Computed values

Compound	Space group	Method	net magnetic moment μ [μB per atom]
Ag2Si2O5	I4/mcm	r2SCAN meta-GGA	0.00